antipolar orthorhombic (Pbca) ZrO2 with La on 12.5% of the cation sites and compensating vacancies on 3.12% of the O sites, with the dopants filling adjacent cation planes in turn, normal to the polar phase's a axis, Zr$_{28}$La$_{4}$O$_{62}$ supercell, zero stress by r2SCAN+rVV10 => mean Bader charge on La atoms 2.15 e, mean Bader charge on Zr atoms 2.68 e, mean Bader charge on O atoms -1.35 e
alpha-Al2O3 (R-3c), C on Al's site next to Si on Al's site, charge +2 by r²SCAN => mean Bader charge per atom for 3 O atoms lying 1.6 Å from the defect center -1.64 e, mean Bader charge per atom for 3 O atoms lying 2.1 Å from the defect center -1.38 e, mean Bader charge per atom for 3 O atoms lying 3.1 Å from the defect center -1.66 e, mean Bader charge per atom for 2 Al atoms lying 3.1 Å from the defect center 2.51 e, mean Bader charge per atom for 2 O atoms lying 3.5 Å from the defect center -1.67 e, mean Bader charge per atom for 3 Al atoms lying 3.8 Å from the defect center 2.51 e
rutile-type IrO$_{2}$, crystal structure from r2SCAN by r2SCAN + Boltzmann transport with a constant mean free path (remark: not checked against measurements) => orbital contribution to the transverse MR ratio (3-axis avg., B·λ = 100 T·nm) 0.22 %, orbital contribution to the transverse MR ratio (3-axis avg., B·λ = 1000 T·nm) 11 %, longitudinal orbital MR (three-axis average, field × mean free path = 100 T nm) 0.10 %, longitudinal orbital MR (three-axis average, field × mean free path = 1000 T nm) 6.0 %
amorphous SiO2 with 4.1 OH per nm², reaction O-H* + O-HfCl3* → (O)2HfCl2* + HCl (later ligand exchange; following O-H* + HfCl4 → O-HfCl3* + HCl; the grafted Hf is bonded to one O and one OH of the surface), 1.45 nm² cell by r2SCAN+rVV10 (remark: this method missed its lab check on barriers; a higher saddle may lie on the way; one patch of a glass that a learned potential made) => activation energy E$_{a}$ 0.60 eV, E$_{a}$,rev (from adsorbed products) 0.09 eV, overall activation energy, largest rise from any state to a later one, with desorption included 0.89 eV
H interstitial in amorphous In-Ga-Zn-O (In:Ga:Zn = 2:1:1), structure 8, 171 atoms per cell, E$_{F}$ = E$_{C}$, μ = ½E(H$_{2}$) by HISS (remark: a learned potential made the glass; the activation energy is too high, to judge by measurements) => sum of the lowest formation energy and the long-range migration barrier, charge +1 0.49 eV
wurtzite AlN (P63mc), interstitial C, net spin 1 μB at charge -1 and 0 μB at charge -2, in a metastable form at charge -2 by HISS (remark: this method missed its lab check) => double acceptor level (2-/-) above E$_{v}$ 5.22 eV, double acceptor level (2-/-) below E$_{c}$ 1.39 eV
a single Ru adatom on Cu(100) with a quarter monolayer of C by RPBE (remark: not checked against measurements; the adatom is metastable, as it's lower once it enters or rearranges the surface; the added element's arrangement is assumed) => E$_{a}$ for hopping along the fast-diffusion direction 0.366 eV
Ru (P63/mmc), step along [-12-10] (that of faces tilted towards (0001)) on the (10-11) surface, unreconstructed, terrace ending in a close pair of planes, one layer high, from the vicinal (10-12) surface with terraces 6.0 Å wide, lowest-energy edge termination in PBEsol, whose least coordinated atom is Ru with 7 neighbours by LDA on rescaled PBEsol geometries (remark: such dipoles came out smaller than the few measured ones) => step-edge dipole p$_{step}$ per unit cell along the step (positive if the work function drops) 0.159 D
TiO$_{2}$ in non-crystalline form, one Ne atom by transition-state theory on r2SCAN+rVV10 (remark: not checked against measurements; a learned potential made the glass; uncertain by an order of magnitude or more; a real film may be far more permeable; in some cells the barrier is only a lower bound for its path, or the top is approximate, as no saddle converged) => log10 P (P in mol m⁻¹ s⁻¹ Pa⁻¹, dilute gas, 25 °C, median of 5 cells) -47.2, log10 P (P in mol m⁻¹ s⁻¹ Pa⁻¹, dilute gas, 200 °C, median of 5 cells) -35.0, log10 P (P in mol m⁻¹ s⁻¹ Pa⁻¹, dilute gas, 400 °C, median of 5 cells) -28.8
wurtzite-type GaN with zinc substituted on 33.3% and niobium on 16.7% of the cation sites, σ = 0, single SQS configuration, Ga$_{24}$Zn$_{16}$Nb$_{8}$N$_{48}$ by DFT-LDA (remark: the same calculation in r2SCAN+rVV10 missed its lab check) => ion-clamped dielectric constant perpendicular to c 7.33, electronic dielectric constant along [0001] 7.84
H-covered GaP(001), 2×2 reconstructed, reaction GaCH3(g) + H* → GaH(CH3)* (insertion in a surface bond) at a surface P atom, one hydrogen atom per dimer, 1.18 nm² surface cell by HSE06-D3(BJ)//r2SCAN+rVV10 (remark: not checked against measurements) => surface reaction barrier from the adsorbed reactant, E$_{act}$ 0.65 eV, E$_{TS}$ relative to separated reactants -0.28 eV, activation energy of the reverse reaction 1.52 eV
loss of a C atom from CH$_{3}$NC* to the Mo(321) surface, leaving CH$_{3}$N* + C* by r2SCAN+rVV10//rev-vdW-DF2 (remark: the same calculation in rev-vdW-DF2 missed its lab check) => activation energy from the adsorbed reactant 0.84 eV
amorphous oxide with a metal composition of In:Ga:Zn = 5:1:6, O atom (bonded to 4 In; 1.71 Å from the defect) at an O vacancy holding one H (charge -1; as H on metal; the missing O was bonded to 4 In; nearest metals In at 1.7 Å, In at 2.2 Å, In at 2.3 Å, In at 2.6 Å and In at 3.7 Å) by r²SCAN (remark: not checked against measurements; a learned potential made the glass; it may ionize in a larger cell; metals trap two of the electrons, and in HSE06 such forms are almost never as stable as charge +1; without the cell's charged background, about 0.2 eV higher per unit of positive charge; with the core hole its sign may differ) => O 1s XPS binding energy shift (initial-state approximation) referenced to the mean of all O sites in the defect-free film 0.20 eV, initial-state contribution to the O 1s binding energy shift, referenced to the same atom with no defect present 0.12 eV
(2×2) phase of fcc-site O on Ir(111) at 1/4 ML coverage, Cl atom (in CH3Cl2Si; bonded to Si, and to Ir of the surface) of reacted SiMeCl3 (split into CH3Cl2Si (on Ir and O) and Cl (on Ir)), areal coverage of 0.98 per square nanometer by PBEsol ΔSCF on r2SCAN+rVV10 geometries (remark: not checked against measurements; other products may be lower) => core-level Cl 2p3/2 binding-energy shift (relative to Cl bonded to Si in gaseous SiMeCl3, after adding the adsorbate-free surface's work function) -1.36 eV
amorphous oxide with a metal composition of In:Ga:Zn = 5:1:3, Ga atom (bonded to 4 O at 1.80 to 1.86 Å), defect-free quenched configuration #2 by HSE06 on r2SCAN geometries (remark: such values missed their lab check; a learned potential made the glass) => ⁷¹Ga quadrupolar coupling constant C_Q 13.4 MHz
NiCl2(10-14) with one added NiCl2 unit, reaction Ni(py)* + pyridine(g) → Ni(py)2* (py = pyridine) at the added Ni atom (originally bonded to 4 Cl), 1.44 nm² cell by RPBE//r2SCAN+rVV10 (remark: not checked against measurements) => reaction energy of the ligand's uptake -0.17 eV
a (100) superlattice of rutile TiO2 and SnO2, 1 and 1 cation planes in turn, stress-free, space group Cmm2, the ideal rutile cell's axes by PBEsol on r2SCAN+rVV10 geometries (remark: this method missed its lab check) => a-axis high-frequency permittivity ε$_{∞}$ 5.34, b-axis optical permittivity 5.34, clamped-ion dielectric constant in the c direction 6.27
gaseous Ti(OMe)3⁻, singlet, anion of: trimethoxotitanium by r2SCAN-D4//ωB97X-D3(BJ) (remark: more diffuse functions might bind the anion more) => ΔE$_{elec}$(triplet − singlet) 0.24 eV
gaseous ZnF(acac), name: (acetylacetonato)fluorozinc by PBE0-D3(BJ)//ωB97X-D3(BJ) (remark: not checked against measurements) => ionization energy without geometry relaxation 9.23 eV, IE_ad 8.79 eV, vertical EA 0.27 eV, electron affinity E(optimized neutral) − E(optimized anion) 0.59 eV, vertical detachment energy (VDE) of the anion 0.89 eV
WF$_{6}$ + cyclo-(OSiH$_{2}$OSiH$_{2}$OSiH$_{2}$) → W(OSiH$_{2}$OSiH$_{2}$OSiH$_{2}$F)F$_{5}$ transition state (gas phase), singlet path; second reactant: a molecular model of a siloxane ring of three Si; surface modeled: silica by ωB97X-D3(BJ) => distance between the Si and F atoms of the bond being made 1.82 Å, Si–F Mayer bond order (forming bond) 0.58
CNTi$_{2}$ (I4$_{1}$/amd), interstitial Al ($\mathrm{Al_{i}}$) diffusion, ordered phase of the alloy by r²SCAN => QTAIM charge of Al in the ground-state configuration 2.37 e, local magnetic moment on Al in the most stable configuration 0.0 Bohr magnetons, relaxation volume in the lowest-energy state 19.5 Å³, nearest aluminum-nitrogen separation in the lowest-energy state 1.82 Å, nearest aluminum-carbon separation in the lowest-energy state 1.89 Å, nearest aluminum-titanium separation in the lowest-energy state 2.24 Å
the gas-phase dissociative electron attachment e⁻ + AsCl2(OEt) → AsCl(OEt)⁻ + Cl by CCSD(T)//ωB97X-D3(BJ) (remark: not checked against measurements) => 0 K thermochemical limit for the reaction 2.00 eV
aqueous conversion of [Y(HO2)2(H2O)5]⁺ (distorted tricapped trigonal prismatic, singlet, ligand bound by 2 O and 2 OH, protonated at coordinated O ×2) to [Y(HO2)2(H2O)4]⁺ (dodecahedral, singlet, ligand bound by 2 O and 2 OH, protonated at coordinated O ×2), balanced by liquid water; ligand, in any protonation state: peroxide by ωB97M-V/SMD//B3LYP-D4 with no outer waters (remark: not checked against measurements) => change in standard Gibbs free energy at 25 °C -11.3 kJ mol⁻¹
hydroxylated ZrO$_{2}$($\bar{1}$11) in the monoclinic phase, with 4.5 bridging OH/nm², reaction O-H* + Hf(NO3)4 → O-Hf(NO3)3* + HNO3, 1.33 nm² surface unit cell, gas-phase pressure of 10 Pa by transition-state theory on optB88-vdW//r2SCAN+rVV10 (remark: r2SCAN+rVV10 missed its lab check on sticking probabilities; a higher saddle may lie on the way; a lower path may exist; includes a rearrangement of the surface; the adsorbed molecule has a nearly broken bond; the saddle may be that of another motion) => log10 of net reaction events per site per second at 150 °C, disregarding competing reactions -9.6, log10 of net reaction events per site per second at 250 °C, disregarding competing reactions -4.1, log10 of net reaction events per site per second at 350 °C, disregarding competing reactions -0.5, log10 of net reaction events per site per second at 450 °C, disregarding competing reactions 1.9
alpha-GaN, vacancy on the Ga sublattice, charge -2, spin 1/2, about Cs symmetry, nucleus: Ga with 4 N at 1.85 to 1.98 Å, 3.86 Å from the atom with the most spin, mean of 2 alike by DD-PBE0 on HSE06 geometries => C$_{Q}$(⁶⁹Ga) -30.1 MHz, ∫(ρ↑ − ρ↓) dV over the atom's Voronoi cell -0.001 electrons
amorphous oxide with a metal composition of In:Ga:Zn = 3:1:2, O atom (bonded to 3 In and 1 Zn; 3.57 Å from the defect) at interstitial H (charge -1; as H on metal; nearest metals In at 1.8 Å, Ga at 2.2 Å, Zn at 2.3 Å, In at 3.1 Å and In at 3.3 Å) by LAK on r2SCAN geometries (remark: such values missed their lab check; a learned potential made the glass; usually not the lowest form at this charge) => nuclear quadrupole coupling constant C_Q of ¹⁷O 3.53 MHz
rock salt GaN with Zn on 4.17% of the cation sites and Nb on 2.08% of the cation sites, stress-free, one quasi-random Ga45Zn2NbN48 cell by r2SCAN+rVV10 => mean Bader charge on Ga atoms 1.76 e, mean Bader charge on Nb atoms 2.52 e, mean Bader charge on Zn atoms 1.22 e, mean Bader charge on N atoms -1.75 e
gas-phase reaction Al(CH3)3 + Si(OH)(OSiH3)3 → Al(CH3)2(OH) + Si(CH3)(OSiH3)3, second reactant: a molecular model of a lone silanol; surface modeled: silica by transition-state theory with Eckart tunneling on ωB97M-V//ωB97X-D3(BJ) (remark: not checked against measurements) => log10 of the high-pressure-limit rate constant (cm³ molecule⁻¹ s⁻¹) at 100 °C -19.9, log10 of the high-pressure-limit rate constant (cm³ molecule⁻¹ s⁻¹) at 200 °C -19.2, log10 of the high-pressure-limit rate constant (cm³ molecule⁻¹ s⁻¹) at 300 °C -18.7, log10 of the high-pressure-limit rate constant (cm³ molecule⁻¹ s⁻¹) at 400 °C -18.3
B4 OZn, interstitial Mn ($\mathrm{Mn_{i}}$) diffusion, path: the lowest for long-range travel, charge +2 by HSE (remark: a rival form or path lies close; not checked against measurements) => ΔV$_{m}$ (> 0 if the migration barrier rises under compression) 1.7 Å³
ZrCl(NH$_{2}$)⁻ + Cl dissociation channel of electron attachment to an isolated ZrCl$_{2}$(NH$_{2}$) molecule by CCSD(T)//ωB97X-D3(BJ) (remark: not checked against measurements) => 0 K thermochemical limit for the reaction 4.33 eV
Sb-doped Si$_{3}$Ge (P-4m2, 6.25% of Ge sites substituted, 7.5×10²⁰ cm⁻³), ordered alloy phase, periodic dopants in the neutral charge state, undoped r2SCAN lattice vectors, spin-orbit effects omitted by HSE06 on r2SCAN geometries (remark: this method missed its lab check) => calculated E$_{g}$(doped) − E$_{g}$(undoped), taken between host-like band edges -0.107 eV
NbP (I4$_{1}$md), free-standing (100) nanofilm (thickness 1.17 nm), 7 monolayers by RPBE on rescaled r2SCAN geometries (remark: not checked against measurements) => formation energy per atom relative to the parent bulk crystal at 0 K 0.421 eV atom⁻¹, effective surface energy γ$_{eff}$ at 0 K (excess energy per nominal area) 2.43 J/m2